[DFT (PBEsol)] Ni2Cu2Fe2Pd in P-1: N(E) within ~0.4 eV of EF = 0.796 states/eV per atom, spin polarization near the Fermi level = -52.26 %, maximum spin magnetic moment on a single atom = 2.728 μ_B, energy of mixing ΔE_mix (reference states: PdCu4Ni2 and PdFe4Ni2, both in space group P-1) = 11.72 meV atom⁻¹